With DFT (LDA), we obtain for a (010) slab of CoGe3Hf3Pd2 in Amm2 (thickness t = 17.7 Å) a work function φ of 3.74 eV.